DFT results

We ran DFT (r2SCAN) on interstitial nitrogen at the coincidence interface joining Si-terminated NiSi2(111) and Ta-terminated WC-type TaN(0001) (most energetically favourable site, 1 impurity atom per 0.88 nm², cell matching 7:12, misorientation 10.9°, strain on TaN -1%/-1%) (remark: an idealized interface, with no sites tried inside the TaN) and found that its d_min(N-Si) at the N solute is 1.74 angstrom, its d_min(N-Ni) at the N solute is 2.03 angstrom, its d_min(N-Ta) at the N solute is 2.04 angstrom, its Bader charge on the N solute atom is -1.91 e and its N solute Voronoi volume is 10.1 Å3.

When interstitial N at the metastable form of the coincidence interface of tetragonal MoSi2(110) with O-terminated α-quartz SiO2(0001) (most stable site, one solute atom per 1.59 nm², matched at 9:7 surface cells, rotated by 19°, SiO2 strained by 4.4% and 4%) is calculated with DFT (r2SCAN) (remark: an idealized interface, with no sites tried inside the SiO2; the partner has distorted; the clean interface may be only metastable; may not be fully relaxed; the host has moments that may be an artifact), the d_min(N-Si) at the N solute is 1.73 angstrom, the d_min(N-Mo) at the N solute is 2.33 angstrom, the Bader charge on the N solute atom is -2.09 e and the N solute Voronoi volume is 15.5 Å3.

We ran DFT (r2SCAN) on interstitial nitrogen at the coincidence boundary between NiAl(110) and the O-terminated (0001) surface of α-quartz SiO2 (most energetically favourable site, 1 impurity atom per 1.74 nm², cell matching 15:8, misorientation 30°, strain on SiO2 2.9%/0.8%) (remark: an idealized interface, with no sites tried inside the SiO2; the partner has distorted) and found that its d_min(N-Si) at the N solute is 1.70 angstrom, its d_min(N-Ni) at the N solute is 1.83 angstrom, its d_min(N-Al) at the N solute is 2.10 angstrom, its Bader charge on the N solute atom is -1.86 e and its N solute Voronoi volume is 12.0 Å3.

We ran DFT (r2SCAN) on interstitial N at the coherent interface of C54 TiSi2(001) with O-terminated α-quartz SiO2(0001) (most stable site, one solute atom per 0.59 nm², matched at 1:1 surface cells, rotated by 0.1°, SiO2 strained by -2.9% and -3.4%, with a the shortest axis and c the longest) (remark: an idealized interface, with no sites tried inside the SiO2) and found that its d_min(N-Si) at the N solute is 1.70 angstrom, its d_min(N-Ti) at the N solute is 1.99 angstrom, its Bader charge on the N solute atom is -2.20 e and its N solute Voronoi volume is 10.7 Å3.

When interstitial N at the Σ5 (210)[001] symmetric tilt grain boundary in fluorite NiSi2 (preferred segregation site, areal solute density 1/1.30 nm⁻²) is calculated with DFT (r2SCAN), the d_min(N-Si) at the N solute is 1.78 angstrom, the d_min(N-Ni) at the N solute is 2.07 angstrom, the Bader charge on the N solute atom is -2.29 e and the N solute Voronoi volume is 10.8 Å3.